Simulation summary

Q: What does DFT-PBEsol give for a neutral boron antisite on the cobalt site in cubic Sc2Co6B (#225) (supercell of 36 atoms)?
A: The mean density of states in a window of roughly ±0.4 eV centred on E_F is 1.166 states/eV per atom, the degree of spin polarisation around E_F is -8.33 %, the total spin magnetic moment of the cell is 3.069 μ_B and the largest local magnetic moment (spin contribution) is 0.636 μ_B.

Task: estimate the DFT-PBEsol result for orthorhombic IrIn3 (#63).
Answer: mean density of states in a window of roughly ±0.4 eV centred on E_F 0.390 states/eV per atom

Task: estimate the DFT-PBEsol result for a neutral vacant carbon site in hexagonal Sc4GaC2Sb (#187) (supercell of 32 atoms).
Answer: mean density of states in a window of roughly ±0.4 eV centred on E_F 0.503 states/eV per atom

Task: estimate the DFT-r2SCAN result for Al substituting for In (site 2 of 3) in In3B3P5As (P3m1) (1 in 9).
Answer: mean density of states in a window of roughly ±0.4 eV centred on E_F 0.074 states/eV per atom

Q: What does vdW-DF3-opt1 give for orthorhombic Rh2Pt (#62)?
A: The mean density of states in a window of roughly ±0.4 eV centred on E_F is 1.559 states/eV per atom.

Task: estimate the DFT-PBEsol result for monoclinic HfNiSi2 (#11).
Answer: mean density of states in a window of roughly ±0.4 eV centred on E_F 0.241 states/eV per atom

Task: estimate the r²SCAN+rVV10 result for trigonal ZrIrAs (#157) (remark: doubtful: the average over energy may be far from the value at the Fermi level itself, and can even change the other way).
Answer: mean density of states in a window of roughly ±0.4 eV centred on E_F 0.559 states/eV per atom

Task: estimate the DFT-HSE06 result for a neutral vacant aluminum site (site 3 of 4) in trigonal NbMoCoAl9 (#149) (supercell of 36 atoms).
Answer: mean density of states in a window of roughly ±0.4 eV centred on E_F 0.305 states/eV per atom, degree of spin polarisation around E_F 13.50 %, total spin magnetic moment of the cell 6.308 μ_B and largest local magnetic moment (spin contribution) 1.930 μ_B